Calculated properties

1. bare Mo(110), band of the twist of CH2 bonded to C and three Mo (mixed with the twist of CH2 bonded to C and two Mo; one mode per cell) at the reacting site after the step Et* → CH2=CH2* + H* (earlier: Et is adsorbed alone), 1.1 nm² cell: rev-vdW-DF2 (remark: such values missed their lab check in r2SCAN+rVV10; the product may have lower forms) ω$_{harm}$ 841 cm^-1
2. fluorinated (0001)-oriented alpha-phase Al$_2$O$_3$, fluorine areal density 15.3×10¹⁴ cm⁻², ligand transfer F* + Zn(C2H5)2 → C2H5* + ZnF(C2H5), which hands C2H5 to a top Al atom (originally bonded to 3 O and 3 F), 1.37 nm² supercell: rev-vdW-DF2//r2SCAN+rVV10 (remark: r2SCAN+rVV10 missed its lab check on barriers) reaction barrier with respect to the adsorbed reactant 1.68 eV, relative energy of the transition state, with the separated reactants as zero 1.33 eV, reverse activation energy from the adsorbed products 0.34 eV, overall activation energy with desorption included, taken as the largest climb from any state to a later one 2.20 eV
3. otherwise unpassivated Ge(001)-(2×1), reaction CH3* → CH2* + H* (decomposition of an adsorbed fragment; the group's H moves to a surface Ge atom that is three or more bonds from its site) at the two atoms of one dimer (Ge-CH3 and Ge-H), 2.56 nm² supercell: RPBE//r2SCAN+rVV10 (remark: not checked against measurements; other bonds change too) energy change of the reaction 1.12 eV
4. bare Ir(111), band of the symmetric N-C stretch of CH3 bonded to N (one mode per cell) at the reacting site before the step NMe2* + H* → HNMe2 (earlier: HNMe2 dissociates at a bond to H), 1.0 nm² cell: r2SCAN+rVV10 (remark: not checked against measurements) infrared intensity I$_⊥$ (per cell, field perpendicular to the surface plane) 5.7 km/mol